compound, space group, case, theory, remark, work function [eV]
Ti6Co7Al16, "Fm-3m, No. 225", "(100) facet, terminated by a half layer of Co, with Ti beneath", r²SCAN, -, 4.36
ordered Fe3Sn0.5Si0.5, "P4/mmm, No. 123", "(101) facet, terminated by a half layer of Fe, with 2 Fe beneath", r²SCAN, -, 3.89
SrRu3O9, "P2_1/m, No. 11", "(001) facet, terminated by a half layer of O, with 2 O and Ru2O beneath", r²SCAN, -, 6.56
PtCu2Zn, "P4/mmm, No. 123", "(100) facet, CuZn-terminated, with PtCu beneath", r²SCAN, -, 4.20
La4NiSi3, "Pmm2, No. 25", "(001) facet, La-terminated, with Si, Si, La and La beneath", r²SCAN, -, 2.24
SmRhIn, P-62m, "(0001) surface, ending in Rh2In3 over Sm3Rh", r²SCAN, -, 4.11
SrCuF6, "R-3m, No. 166", "(10-11) facet, terminated by a half layer of F, with Sr beneath", r²SCAN, "The work function lies outside the usual range, so it may be wrong", 7.24
La3Ta2N6, "I4/mmm, No. 139", "(103) facet, La-terminated, with 2 N beneath", r²SCAN, -, 2.86
TaW2Mo, "Immm, No. 71", "(101) facet, terminated by a half layer of Mo, with W beneath", r²SCAN, -, 3.87
Eu8In3, P-1, "(001) surface, ending in half a plane of Eu over 3 Eu", r²SCAN, -, 2.55
BaSnSb2, "I4/mcm, No. 140", "(100) facet, Sb-terminated, with BaSn beneath", r2SCAN+rVV10, -, 4.53
Sr6Ga5N, "R-3c, No. 167", "(0001) facet, terminated by a half layer of Sr, with 3 Ga beneath", r²SCAN, -, 1.95
YAu2Si2, "I4/mmm, No. 139", "(101) facet, terminated by a half layer of Y, with Au beneath", r²SCAN, -, 3.41
Hf2Te, "C2/m, No. 12", "(20-1) facet, Te-terminated, with Hf and Hf beneath", r²SCAN, -, 3.96
NiSi64, "P-43m, No. 215", "(100) facet, NiSi8-terminated, with 8 Si beneath", r²SCAN, -, 4.76
Sc3Ni2RhSn3, "P-62m, No. 189", "(11-21) facet, terminated by 2 Ni, with 2 Sc beneath", r²SCAN, -, 3.84